[a calculation of effective masses (r²SCAN on HSE06's structure, without spin-orbit coupling)] cristobalite-type BPO4: smallest principal effective mass of holes = 5.22 m₀, largest principal effective mass of holes = 5.88 m₀, separation ΔE between the top valence band and the next lower band at the hole band edge = 0.00 eV, closest approach in energy of the next band to the lowest conduction band in the vicinity of the CBM = 1.27 eV, minimum splitting between the top two valence bands near the VBM = 0.00 eV
[a calculation of effective masses (r²SCAN on HSE06's structure, without spin-orbit coupling)] SrZn2O3 in Cmc21: smallest principal effective mass of holes = 1.07 m₀, largest principal effective mass of holes = 8.80 m₀, separation ΔE between the top valence band and the next lower band at the hole band edge = 0.12 eV, closest approach in energy of the next band to the lowest conduction band in the vicinity of the CBM = 2.68 eV, minimum splitting between the top two valence bands near the VBM = 0.04 eV
[a calculation of effective masses (r²SCAN on HSE06's structure, without spin-orbit coupling)] InGaN2 in P3m1: smallest principal effective mass of holes = 1.12 m₀, largest principal effective mass of holes = 2.33 m₀, separation ΔE between the top valence band and the next lower band at the hole band edge = 0.00 eV, closest approach in energy of the next band to the lowest conduction band in the vicinity of the CBM = 3.00 eV, minimum splitting between the top two valence bands near the VBM = 0.00 eV
[a calculation of effective masses (r²SCAN on HSE06's structure, without spin-orbit coupling)] Na5AlS4 in P-42m: smallest principal effective mass of holes = 2.49 m₀, largest principal effective mass of holes = 4.35 m₀, separation ΔE between the top valence band and the next lower band at the hole band edge = 0.49 eV, smallest r²SCAN direct gap between the first and second conduction bands near the band edge = 1.39 eV, minimum splitting between the top two valence bands near the VBM = 0.05 eV, energy of the lowest opposite-spin conduction state above the conduction band minimum = 0.00 eV
[a calculation of effective masses (r²SCAN on HSE06's structure, without spin-orbit coupling)] CuHgAlS3 in Pmm2: smallest principal effective mass of holes = 0.23 m₀, separation ΔE between the top valence band and the next lower band at the hole band edge = 0.63 eV, closest approach in energy of the next band to the lowest conduction band in the vicinity of the CBM = 1.38 eV, minimum splitting between the top two valence bands near the VBM = 0.52 eV, average effective mass of the heavier carrier (r2SCAN) = 0.61 m₀
[a calculation of effective masses (r²SCAN on HSE06's structure, without spin-orbit coupling)] monoclinic BaBiO3 in C2/m: smallest principal effective mass of holes = 0.50 m₀, largest principal effective mass of holes = 3.13 m₀, separation ΔE between the top valence band and the next lower band at the hole band edge = 1.77 eV, smallest r²SCAN direct gap between the first and second conduction bands near the band edge = 4.00 eV, minimum splitting between the top two valence bands near the VBM = 1.39 eV
[r²SCAN+D4] MoO3 in C2221: smallest principal effective mass of holes = 2.23 m₀, separation ΔE between the top valence band and the next lower band at the hole band edge = 0.40 eV, avg. intralayer electron eff. mass = 0.21 m₀
[a calculation of effective masses (r²SCAN on HSE06's structure, without spin-orbit coupling)] Cs2CaTa2O7 in R-3m: smallest principal effective mass of holes = 4.87 m₀, separation ΔE between the top valence band and the next lower band at the hole band edge = 0.22 eV, closest approach in energy of the next band to the lowest conduction band in the vicinity of the CBM = 1.14 eV, minimum splitting between the top two valence bands near the VBM = 0.04 eV